DFT results

r2SCAN meta-GGA predicts that the (010) surface of Y2GeAs (space group Cmcm) has a work function of 3.84 eV. DFT (PBEsol) gives a CuHfSiAs(113) slab (space group No. 129) a work function of 4.50 eV. r2SCAN+D4 predicts that a TaSe(0001) slab (space group No. 166) has a work function of 4.93 eV. r2SCAN meta-GGA gives an AuCu3-type Sn<sub>3</sub>Y(221) slab (space group No. 221) a work function of 3.85 eV. r2SCAN meta-GGA gives the (015) surface of HfZr7 (space group Immm) a work function of 3.64 eV. r2SCAN meta-GGA predicts that a Pd<sub>5</sub>Ta(010) slab (space group No. 65) has a work function of 4.40 eV. r2SCAN meta-GGA gives the (0001) surface of HfTa3C2 (space group P-3m1) a work function of 4.82 eV. r2SCAN meta-GGA gives a PdMg<sub>6</sub>(130) slab (space group No. 63) a work function of 3.79 eV. r2SCAN meta-GGA gives the (110) surface of Mn4RuGa5 (space group P4/mmm) a work function of 4.56 eV. r2SCAN meta-GGA predicts that a Ti<sub>3</sub>MgLa<sub>4</sub>O<sub>12</sub>(1-10) slab (space group No. 2) has a work function of 2.92 eV. r2SCAN meta-GGA predicts that a Cu<sub>3</sub>Ni(221) slab (space group No. 221) (no spin) has a work function of 4.64 eV. r2SCAN meta-GGA gives an Ir<sub>2</sub>Ho<sub>2</sub>Si(111) slab (space group No. 15) a work function of 3.05 eV.